Simulation summary

When trigonal CsLa3O4F2 (P-3m1, #164) is calculated with r2SCAN+rVV10, the volume is 18.2 Å³/atom.

We ran r²SCAN on SrS2 (I4/mcm) and found that its calculated Eg^dir is 2.46 eV.

When monoclinic CrV3O8 (C2/m, #12) is calculated with r2SCAN+U, the ΔHf is -2.38 eV per atom.

When hexagonal Mg3In (P6_3/mmc, #194) is calculated with r²SCAN, the ΔHf is -0.11 eV per atom.

We ran GGA-PBE on Ni5Pt4Al7 (P-43m) and found that its volume is 13.3 Å³/atom.

We ran GGA-PBE on orthorhombic BaLu2NiO5 (Immm, #71) and found that its ΔHf is -2.65 eV per atom.

We ran r2SCAN+rVV10 on cubic KCaSb (F-43m, #216) and found that its ΔHf is -0.83 eV per atom.

When monoclinic LiBeH3 (C2/c, #15) is calculated with DD-RSH-CAM, the calculated smallest vertical gap relative to the band gap Eg, both from DD-RSH-CAM is 0.55 eV.